Crystal	Space group	Functional	450 nm reflectance [%]	550 nm reflectance [%]	633 nm reflectance [%]	650 nm reflectance [%]
Sc6Ni2Cu	Immm	r²SCAN	49	54	55	55
palladium tin selenide PdSnSe	Pca21, orthorhombic	r²SCAN	55	55	57	56
silver palladium selenide AgPdSe4	P2/m, monoclinic	r²SCAN	52	55	54	54
MgNiAl3 intermetallic	Pnma, orthorhombic	r²SCAN	65	67	68	69
iron aluminum germanide Fe7Al4Ge6	Im-3m, cubic	r²SCAN	51	56	54	53
strontium nickel copper germanide SrNiCuGe	R3m, rhombohedral	r²SCAN	37	44	59	59
Ba2CaPt4Sn3	P-4m2	r²SCAN	33	46	59	60
YMg3Cu intermetallic	I4mm, tetragonal	r²SCAN	64	57	59	59
VMoRh3 intermetallic	C2/c, monoclinic	r²SCAN	69	67	69	69
Mg4BaGe2Si	P4/mmm, tetragonal	r²SCAN	55	52	48	48
Sc3Mg intermetallic	P63/mmc, hexagonal	r²SCAN	52	52	48	49
barium rhodium antimonide BaRh2Sb2	P4/nmm, tetragonal	r²SCAN	35	46	48	48